{"formula": "AlB2-type zirconium boride", "case": "+1% biaxial (10-10) strain at constant perpendicular cell length", "xc": "MACE-MPA-0 (machine-learned potential)", "remark": "without LO-TO splitting", "highest-frequency Γ mode without LO–TO splitting [1/cm]": 713}
{"formula": "CuPd2Cd", "sg": "Fm-3m, No. 225", "case": "fixed ZnPd2Cu cell", "xc": "DFT (PBEsol)", "density of states within about 0.2 eV of the Fermi energy [states/eV per atom]": 0.194, "average Fermi velocity [10⁵ m/s]": 9.319}
{"formula": "Lu4Te3SeS3", "sg": "C2, No. 5", "xc": "r2SCAN meta-GGA", "remark": "without LO-TO splitting", "highest-frequency Γ mode without LO–TO splitting [1/cm]": 322}
{"formula": "double perovskite strontium aluminum tantalate", "case": "+1% (110) biaxial strain", "xc": "HSE06 hybrid DFT", "computed band-gap energy [eV]": 5.13}